{"compound": "aqueous cleavage of the Si-N bond of Si(NH2)3-N(SiH3)2 (a cluster model of silicon nitride) by water (helped by NH4⁺)", "system": "associative pathway, 3 additional explicit waters, etchant concentration 1 mol/L", "method": "LC-ωPBE-D3(BJ)/SMD//B3LYP-D4", "remark": "this method missed its lab check", "Gibbs energy of the reactant complex relative to the separated reactants (25 °C) [kJ/mol]": 16.1, "Gibbs energy of the first transition state relative to the separated reactants (Si-O forms and H transfer, 25 °C) [kJ/mol]": 41.8, "Gibbs energy of the first intermediate relative to the separated reactants (adduct, 25 °C) [kJ/mol]": -7.3, "Gibbs energy of the second transition state relative to the separated reactants (H transfer, 25 °C) [kJ/mol]": -0.9, "Gibbs energy of the second intermediate relative to the separated reactants (adduct, 25 °C) [kJ/mol]": -34.2, "Gibbs energy of the third transition state relative to the separated reactants (Si-O forms, 25 °C) [kJ/mol]": 15.8}
{"compound": "the aqueous cleavage of the Si-O bond of Si(OH)2-O in the ring Si(OH)2O(Si(OH)2O) (a cluster model of strained SiO2) by water (helped by H3PO4)", "system": "3 further explicit waters, etchant at 1 mol/L, associative path", "method": "ωB97M-V/SMD//B3LYP-D4", "remark": "this method missed its lab check", "Gibbs energy of the reactant complex relative to the separated reactants (25 °C) [kJ/mol]": 25.3, "Gibbs energy of the first transition state relative to the separated reactants (Si-O forms, 25 °C) [kJ/mol]": 32.9, "Gibbs energy of the first intermediate relative to the separated reactants (adduct, 25 °C) [kJ/mol]": 9.7, "Gibbs energy of the second intermediate relative to the separated reactants (adduct, 25 °C) [kJ/mol]": 27.6, "Gibbs energy of the product complex relative to the separated reactants (25 °C) [kJ/mol]": -72.5}
{"compound": "acid hydrolysis of the P–F bond in [PH(O)₂–F]⁻ by H₃O⁺ in aqueous solution", "system": "associative pathway, 3 additional explicit waters, etchant concentration 1 mol/L", "method": "r2SCAN-D4/SMD//B3LYP-D4", "remark": "this method missed its lab check; probably too high, as the hydronium must stay beside the bond", "Gibbs energy of the reactant complex relative to the separated reactants (25 °C) [kJ/mol]": -3.8, "Gibbs energy of the first transition state relative to the separated reactants (P-O forms and H transfer, 25 °C) [kJ/mol]": 79.3, "Gibbs energy of the first intermediate relative to the separated reactants (adduct, 25 °C) [kJ/mol]": 81.0, "Gibbs energy of the second intermediate relative to the separated reactants (adduct, 25 °C) [kJ/mol]": 51.3, "Gibbs energy of the third transition state relative to the separated reactants (P-F breaks and 2 H transfers, 25 °C) [kJ/mol]": 64.3, "Gibbs energy of the product complex relative to the separated reactants (25 °C) [kJ/mol]": -14.2}
{"compound": "aqueous In-O scission with Cl⁻ as the etching species (In(OH)₂(H₂O)-OIn(OH)₂(H₂O) cluster for In₂O₃)", "system": "plus 3 explicit H2O, etchant conc. 1 M, route beginning with attachment of the incoming group to the metal", "method": "PBE0-D3(BJ)/SMD//B3LYP-D4", "remark": "this method missed its lab check; includes the metal's uptake of water; the metal may hold too few waters; forms with a further bridge, which can be much lower, were left out", "Gibbs energy of the reactant complex relative to the separated reactants (25 °C) [kJ/mol]": -26.5, "Gibbs energy of the first transition state relative to the separated reactants (In-Cl forms, 25 °C) [kJ/mol]": -13.1, "Gibbs energy of the intermediate relative to the separated reactants (with the bond whole and a new group other than water on the metal, 25 °C) [kJ/mol]": -45.0, "Gibbs energy of the second transition state relative to the separated reactants (In-O breaks, 25 °C) [kJ/mol]": -10.3, "Gibbs energy of the product complex relative to the separated reactants (25 °C) [kJ/mol]": -21.9}
{"compound": "the aqueous cleavage of the Si-C bond of Si(OH)3-CH3 (a cluster model of a low-k organosilicate) by water (helped by NH3)", "system": "3 further explicit waters, etchant at 1 mol/L, associative path", "method": "ωB97M-V/SMD//B3LYP-D4", "remark": "this method missed its lab check", "Gibbs energy of the reactant complex relative to the separated reactants (25 °C) [kJ/mol]": 14.2, "Gibbs energy of the first transition state relative to the separated reactants (Si-O forms and H transfer, 25 °C) [kJ/mol]": 69.4, "Gibbs energy of the intermediate relative to the separated reactants (adduct, 25 °C) [kJ/mol]": 67.7, "Gibbs energy of the second transition state relative to the separated reactants (Si-C breaks and H transfer, 25 °C) [kJ/mol]": 162.6, "Gibbs energy of the product complex relative to the separated reactants (25 °C) [kJ/mol]": -70.3}
{"compound": "Si-Si bond cleavage in SiH(OSiH₃)(SiH₃)-SiH₃ (a cluster model of the native oxide on silicon) by OH⁻ in aqueous solution", "system": "associative pathway, 3 additional explicit waters, etchant concentration 1 mol/L", "method": "PBE0-D3(BJ)/SMD//B3LYP-D4", "remark": "this method missed its lab check", "Gibbs energy of the reactant complex relative to the separated reactants (25 °C) [kJ/mol]": 33.6, "Gibbs energy of the first intermediate relative to the separated reactants (adduct, 25 °C) [kJ/mol]": 14.7, "Gibbs energy of the second transition state relative to the separated reactants (Si-Si breaks, 25 °C) [kJ/mol]": 27.8, "Gibbs energy of the second intermediate relative to the separated reactants (with the bond broken and a new group on the center, 25 °C) [kJ/mol]": 9.4, "Gibbs energy of the third transition state relative to the separated reactants (H transfer, 25 °C) [kJ/mol]": 8.1, "Gibbs energy of the product complex relative to the separated reactants (25 °C) [kJ/mol]": -83.8}
{"compound": "Si nitride Si-N bond cleavage by HF₂⁻ (Si(NHSiH₃)₂(NH₂)-NH₂ cluster, aqueous phase)", "system": "associative pathway, 3 additional explicit waters, etchant concentration 1 mol/L", "method": "PBE0-D3(BJ)/SMD//B3LYP-D4", "remark": "this method missed its lab check", "Gibbs energy of the reactant complex relative to the separated reactants (25 °C) [kJ/mol]": 15.5, "Gibbs energy of the first transition state relative to the separated reactants (Si-F forms, 25 °C) [kJ/mol]": 37.9, "Gibbs energy of the first intermediate relative to the separated reactants (adduct, 25 °C) [kJ/mol]": -18.4, "Gibbs energy of the second intermediate relative to the separated reactants (adduct, 25 °C) [kJ/mol]": -18.4, "Gibbs energy of the second transition state relative to the separated reactants (Si-N breaks, 25 °C) [kJ/mol]": -4.0, "Gibbs energy of the product complex relative to the separated reactants (25 °C) [kJ/mol]": -43.5}
{"compound": "Ge-Si bond-breaking step in wet etching of SiGe (modeled by the GeH(GeH₃)₂-SiH₃ cluster) by liquid water", "system": "pure water, 3 explicit water molecules added, direct reaction, no adduct formed", "method": "r2SCAN-D4/SMD//B3LYP-D4", "remark": "this method missed its lab check", "Gibbs energy of the reactant complex relative to the separated reactants (25 °C) [kJ/mol]": 20.2, "Gibbs energy of the first transition state relative to the separated reactants (Ge-O forms and Ge-Si breaks, 25 °C) [kJ/mol]": 205.3, "Gibbs energy of the intermediate relative to the separated reactants (with the bond broken and a new group on the center, 25 °C) [kJ/mol]": 180.7, "Gibbs energy of the product complex relative to the separated reactants (25 °C) [kJ/mol]": 34.3}
{"compound": "In-Sb bond-breaking step in wet etching of InSb (modeled by the InCl₂(H₂O)-SbH₂ cluster) by liquid water", "system": "extra explicit H2O: 3, medium: pure water, reaction: hydrolysis", "method": "PBE0-D3(BJ)/SMD//B3LYP-D4", "remark": "this method missed its lab check; includes the metal's uptake of water; the metal may hold too few waters", "Gibbs energy of the reactant complex relative to the separated reactants (25 °C) [kJ/mol]": -2.8, "Gibbs energy of the first transition state relative to the separated reactants (H transfer, 25 °C) [kJ/mol]": 111.0, "Gibbs energy of the intermediate relative to the separated reactants (with the bond whole and no new group other than water on the metal, 25 °C) [kJ/mol]": 84.9, "Gibbs energy of the second transition state relative to the separated reactants (In-Sb breaks, 25 °C) [kJ/mol]": 88.4, "Gibbs energy of the product complex relative to the separated reactants (25 °C) [kJ/mol]": 81.7}
{"compound": "HF₂⁻-mediated Si–Ge bond breaking with NH₄⁺ participation in the SiGe model compound SiH₂(GeH₃)-GeH₃ in water", "system": "3 more waters included explicitly, 1 mol dm⁻³ etchant with its components already associated, proceeds associatively", "method": "r2SCAN-D4/SMD//B3LYP-D4", "remark": "this method missed its lab check", "Gibbs energy of the reactant complex relative to the separated reactants (25 °C) [kJ/mol]": 28.5, "Gibbs energy of the first transition state relative to the separated reactants (Si-F forms and 2 H transfers, 25 °C) [kJ/mol]": 73.8, "Gibbs energy of the first intermediate relative to the separated reactants (adduct, 25 °C) [kJ/mol]": 59.0, "Gibbs energy of the second intermediate relative to the separated reactants (with the bond broken and a new group on the center, 25 °C) [kJ/mol]": 84.8, "Gibbs energy of the third intermediate relative to the separated reactants (with the bond broken and a new group on the center, 25 °C) [kJ/mol]": 78.3, "Gibbs energy of the product complex relative to the separated reactants (25 °C) [kJ/mol]": -37.7}
{"compound": "Ge–H bond cleavage in the germanium cluster model Ge(GeH₃)₂(OH)-H by HF₂⁻ in aqueous solution", "system": "associative pathway, 3 additional explicit waters, etchant concentration 1 mol/L", "method": "ωB97M-V/C-PCM//B3LYP-D4", "remark": "this method missed its lab check", "Gibbs energy of the reactant complex relative to the separated reactants (25 °C) [kJ/mol]": 27.8, "Gibbs energy of the intermediate relative to the separated reactants (adduct, 25 °C) [kJ/mol]": 37.3, "Gibbs energy of the second transition state relative to the separated reactants (Ge-H breaks and H transfer, 25 °C) [kJ/mol]": 120.0, "Gibbs energy of the product complex relative to the separated reactants (25 °C) [kJ/mol]": 10.0}
{"compound": "oxidation by CH3COOOH in aqueous solution of the Si–Ge bond in SiGe under native oxide (modeled as a Si(OSiH₃)(GeH₃)₂-GeH₃ cluster)", "system": "3 additional explicit water molecules, 1 M etchant, single-step oxidation", "method": "ωB97M-V/SMD//B3LYP-D4", "remark": "this method missed its lab check", "Gibbs energy of the reactant complex relative to the separated reactants (25 °C) [kJ/mol]": 23.2, "Gibbs energy of the transition state relative to the separated reactants (Si-O forms, Ge-O forms, Si-Ge breaks, O-O breaks and H transfer, 25 °C) [kJ/mol]": 98.7, "Gibbs energy of the product complex relative to the separated reactants (25 °C) [kJ/mol]": -430.2}